With LAK on r²SCAN geometries, we obtain for an O atom (bonded to 1 In, 1 Ga and 2 Zn at 1.91 to 2.33 Å) in amorphous InGaZnO₄ cooled from the melt at 3 K/ps (undefected host, quenched structure no. 1) (remark: such values missed their lab check; a learned potential made the glass) an oxygen-17 quadrupolar coupling C_Q of 3.52 MHz. Calculations on Ge on Si's site in α-quartz SiO2 (space group P3221) with G₀W₀@r²SCAN + r²SCAN relaxation energies (remark: an unsure finite-size correction; the host's gap may be too narrow; not converged with the cell's size; not checked against measurements) yield a (2-/0) defect level above the top of the valence band of 7.93 eV.